DFT results

| Crystal | System | Theory | Remark | Segregation energy from a substitutional site in bulk HfO2 (negative if bound) [eV] |
|---|---|---|---|---|
| aluminum replacing Hf at the (100) twin boundary in monoclinic HfO2 | substituting at Hf site lying 3.9 Å from the boundary plane, total charge -1, one solute atom per 1.10 nm² | DFT (r2SCAN) | not checked against measurements; no finite-size charge correction | 0.01 |